First-principles data

crystal  method  enthalpy of formation [eV per atom]
perovskite CdVO3  r2SCAN  -2.1